Computed values

Calculations on the H interstitial near the SiO$_2$/4H-SiC(11$\bar{2}$0) interface (z = 1.8 Å into a-SiO$_2$ (z = 0 at interface 1), nearest bonded atoms 1 O at q = +1 and 1 O at q = -1) with HISS (remark: one site in one model; shallow levels aren't counted; its rebonding leaves an atom further out short of a bond; the defect moves or rebonds away from this site; the H stays a proton, with its electrons on the stack's own atoms; its depth differs with its charge) yield a stable charge with the Fermi level at the VBM of 4H-SiC of 1 e and a stable charge with the Fermi level at the CBM of 4H-SiC of -1 e.